DFT results

Task: estimate the MS2 result for Cs2PbSnBr6 [Fm-3m] (remark: doubtful: it includes the strain energy of another functional's geometry).
Answer: formation energy from the elements -1.38 eV/atom

Task: estimate the PBE+D3(BJ) result for a sheet of ScNbPTe2 [R3m] (3 layers).
Answer: average nearest-neighbor distance ⟨dNN⟩ 2.658 angstrom, separation of the outermost nuclei along the surface normal 26.11 angstrom and mean layer spacing 9.694 angstrom

Q: What does PBEsol+D3 give for a sheet of Ga4SeS3 [Cm] (2 layers)?
A: The computed electronic band gap is 1.96 eV.

Task: estimate the PBEsol result for a neutral Bi vacancy (V_Bi) in NiAs-type BiPt [P63/mmc] (48-atom cell).
Answer: mean radial displacement of the defect's first coordination shell (positive outward) 0.030 angstrom and maximum change in position of a host atom 0.141 angstrom